Task: estimate the DFT-HSE06 result for Co on Si's site near the interface of pseudomorphic Si0.75Ge0.25 on Si(001) (depth 2.1 Å in Si0.75Ge0.25 from interface 1, 4 Si nearest neighbours) (remark: one site in one model).
Answer: net spin moment, q = -2 3 μB, distance from the Co atom to its nearest bonded neighbor, Si, in the -2 charge state 2.307 Å, atomic charge of Co in the intrinsic atomic orbital basis, charge state -2 0.77 e and highest Hirshfeld atomic spin density, on Co, q = -2 2.25 μB

Task: estimate the DFT-HSE06 result for a missing O atom with added N near the Al2O3-on-As-terminated-In0.5Ga0.5As(001) interface (1.0 Å into the amorphous Al2O3 from interface 1, the upper (001) face of In0.5Ga0.5As terminated in arsenic, against Al2O3) (remark: one site in one model).
Answer: net spin moment, q = -1 0.00 μB, distance from the N atom to its nearest bonded neighbor, Al, in the -1 charge state 1.839 Å and atomic charge of N in the intrinsic atomic orbital basis, charge state -1 -1.12 e

Q: What does DFT-HSE06 give for an O vacancy near the interface of GeO2 on Ge(110) (0.3 Å into the amorphous GeO2 from interface 1, at a site bonded to 2 Ge) (remark: one site in one model)?
A: The net spin moment, q = 0 is 0.00 μB and the minimum germanium–germanium separation across the vacancy in the 0 charge state is 2.50 Å.

Task: estimate the DFT-HSE06 result for a Ga vacancy decorated with 3 H atoms near the Al2O3/GaN(0001) interface (0.8 Å deep in GaN, interface 1, Ga-face (0001) GaN/Al2O3) (remark: one site in one model; the defect moves or rebonds away from this site; its depth differs with its charge).
Answer: net spin moment, q = +6 0.00 μB

Q: What does DFT-HSE06 give for a C vacancy with added 3 H near the interface of SiO2 on the polar faces of 4H-SiC (interface 1 (SiO2 on the silicon face, (0001), of 4H-SiC), 3.8 Å into the 4H-SiC) (remark: one site in one model)?
A: The net spin moment, q = +2 is 1 μB and the highest Hirshfeld atomic spin density, on C, q = +2 is 0.55 μB.

Q: What does RPBE-D3(0) on r2SCAN+rVV10 geometries give for one F atom on free-standing graphene with a six-atom hole (one ring) whose 6 rim atoms are replaced by O (where it lands)?
A: The total spin magnetic moment is 1 μB.

Task: estimate the HSE06+D3(BJ) result for a W vacancy near the interface of h-BN on monolayer WSe2 (3.2 Å into the monolayer WSe2 from interface 2, at a site bonded to 6 Se) (remark: one site in one model; the carrier is trapped on other atoms nearby).
Answer: net spin moment, q = -2 2 μB, minimum selenium–selenium separation across the vacancy in the -2 charge state 3.23 Å and highest Hirshfeld atomic spin density, on W, q = -2 0.38 μB

Task: estimate the DFT-HSE06 result for O vacancy in the vicinity of the a-SiO2/a-La2O3 interface (distance to interface 1 = 4.1 Å, in a-La2O3, La coordination number 4) (remark: one site in one model).
Answer: net spin moment, q = 0 0.00 μB, minimum lanthanum–lanthanum separation across the vacancy in the 0 charge state 3.94 Å and highest Hirshfeld atomic spin density, on La, q = 0 0.14 μB

Q: What does r2SCAN+rVV10 give for one Si atom on a free-standing hexagonal BN monolayer with one N atom and its three nearest neighbours removed and each of the 6 pore-edge atoms saturated by one H (translocation transition state)?
A: The total spin magnetic moment is 0.00 μB.

Q: What does DFT-HSE06 give for N on O's site with added F near the interface of amorphous SiO2 on amorphous InGaZnO4 (1.3 Å into the amorphous InGaZnO4 from interface 1) (remark: one site in one model; its depth differs with its charge)?
A: The net spin moment, q = -2 is 0.00 μB.

Task: estimate the DFT-HSE06 result for a V_O–2H complex near the interface of SiO2 on the polar Al0.25Ga0.75N faces (1.0 Å into amorphous SiO2 from interface 1 (metal-polar Al0.25Ga0.75N(0001)/SiO2)) (remark: one site in one model).
Answer: net spin moment, q = +2 0.00 μB

Q: What does DFT-HSE06 give for near-interfacial nitrogen vacancy in the Si3N4/GaN(1-100) system (distance to interface 2 = 2.5 Å, in a-Si3N4, Si coordination number 3) (remark: one site in one model)?
A: The net spin moment, q = -1 is 0.00 μB and the minimum silicon–silicon separation across the vacancy in the -1 charge state is 2.20 Å.